DFT results

DFT (r2SCAN) predicts that Ga5As2Sb3 (space group No. 160) has a formation energy from the elements of -0.28 eV atom⁻¹. DFT (r2SCAN) gives GaSnO3 (space group P-31m) an incompressibility of 109 GPa. DFT (PBEsol) gives TaWCo3Ni3 (space group No. 38) a mean atomic volume of 11.5 A^3/atom. rVV10 gives C18H12N2O2 (space group No. 5) (at a pressure of 6 GPa) a softest optical mode frequency at q = 0 (negative if unstable) of 72.86 cm^-1. DFT (PBEsol) predicts that Hf2RhCu3 (space group No. 99) has an electronic DOS in a window of about ±0.2 eV centered on the Fermi energy of 0.515 states/eV per atom. rVV10 gives Ti2MoSeTe5 (space group No. 8) a formation energy from the elements of -0.44 eV atom⁻¹. M08-HX gives AuCl3 (gold trichloride) (space group No. 14) ([001], [010] shear strain component = +3%) a theoretical smallest valence-to-conduction band gap at the same k-point of 5.246 eV and a median energy of optical transitions of 11.23 eV. rev-vdW-DF2 predicts that PF3 (trifluorophosphine) (space group No. 40) (at a pressure of 4 GPa) has a theoretical smallest valence-to-conduction band gap at the same k-point of 5.704 eV. DFT (r2SCAN) predicts that W2Co3Cu (space group No. 166) has a net magnetic moment μ of 1.07 μB per atom. DFT (PBEsol) gives Pb2SrCaS4 (space group No. 10) a formation energy from the elements of -1.35 eV atom⁻¹. DFT-LDA predicts that Ba2IrNiCd4 (space group No. 38) has an electronic DOS in a window of about ±0.2 eV centered on the Fermi energy of 0.554 states/eV per atom. r²SCAN+D3(BJ) predicts that C16H10ZnN4S4 (space group C2) (remark: doubtful) has a me* of 3.11 m_e. DFT (PBEsol) predicts that Cd2Sn2HgTe5 (space group No. 8) has a theoretical energy band gap of 0.00 eV. EAM (force field) gives Ni4Cu3 (space group I4/mmm) a second-order elastic constant C44 of 101.6 GPa, a Voigt-Reuss-Hill Poisson ratio ν_VRH of 0.323, an aggregate compressional wave velocity VP of 5.366 km/s, a polycrystalline transverse sound velocity of 2.746 km/s and a Debye temperature from elastic wave velocities of 406.8 K. DFT (PBEsol) predicts that Ru6Sn5P (space group No. 71) has an incompressibility of 201 GPa. DFT-LDA gives Hf5C4O (space group No. 166) (remark: doubtful: it includes the strain energy of another functional's geometry) a formation energy from the elements of -1.43 eV atom⁻¹. DFT (PBEsol) gives Sc2ZrAs3 (space group No. 139) (with the lattice vectors of Sc2TiAs3) an electronic DOS in a window of about ±0.2 eV centered on the Fermi energy of 0.279 states/eV per atom. PET-OMAD-S (machine-learned potential) gives BaTl2O4 (space group No. 63) (+1.5% uniaxial strain parallel to [001]) a mean atomic volume of 15.6 A^3/atom. AM05 predicts that Ru2Co3Si10 (space group No. 166) (at a pressure of 5 GPa) has a mean atomic volume of 13.1 A^3/atom. MACE-MPA-0 (machine-learned potential) predicts that Cu3PTe4 (space group No. 215) (remark: without LO-TO splitting) has an ω_max(Γ) of 232 cm^-1. HSE06+D3(BJ) gives C4Cl3CoO4Ge (space group No. 146) a theoretical smallest valence-to-conduction band gap at the same k-point of 4.666 eV. AM05 gives ScCu5Au4 (space group No. 12) a theoretical energy band gap of 0.00 eV. HISS predicts that HfTe (space group No. 129) has an electronic DOS in a window of about ±0.2 eV centered on the Fermi energy of 0.539 states/eV per atom and a mean carrier speed at the Fermi energy of 3.353 10⁵ m/s. DFT (PBEsol) predicts that KLiCdSe2 (space group No. 12) has a static dielectric constant ε0 of 10.6. hybrid DFT (HSE06) gives SrMgYTaO6 (space group No. 216) a theoretical smallest valence-to-conduction band gap at the same k-point of 4.695 eV and a hole eff. mass (directional harmonic avg.) of 1.066 m_e. DFT-LDA predicts that C16H28N2O2Zn (space group C2) (remark: doubtful: the cell isn't fully relaxed) has a theoretical energy band gap of 2.69 eV. DFT (r2SCAN) gives CaLa2CoBi (space group Imma) (+1% biaxial strain in the (001) plane) a mean atomic volume of 29.8 A^3/atom. DFT (r2SCAN) gives FePt3Co8 (space group No. 10) an electronic DOS in a window of about ±0.4 eV centered on the Fermi energy of 0.794 states/eV per atom, a degree of spin polarisation around EF of -67.37 % and a largest local magnetic moment (spin contribution) of 3.070 Bohr magnetons. rSCAN predicts that In4PAs2Sb (space group I-4) (remark: doubtful: it includes the strain energy of another functional's geometry) has a formation energy from the elements of -0.33 eV atom⁻¹. DFT (r2SCAN) gives anti-rutile dititanium nitride an electronic DOS in a window of about ±0.2 eV centered on the Fermi energy of 0.454 states/eV per atom. DFT (r2SCAN) predicts that CrPt6Au (space group No. 123) (AFM, alternating (100) planes) has a lattice parameter a of 3.944 angstrom, a lattice parameter c of 7.883 angstrom, a mass per unit volume of 19.23 g/cm3 and an average nearest-neighbor distance ⟨dNN⟩ of 2.740 angstrom. DFT (r2SCAN) predicts that AgNi8In3 (space group No. 160) (at a pressure of 10 GPa) has an electronic DOS in a window of about ±0.4 eV centered on the Fermi energy of 0.960 states/eV per atom.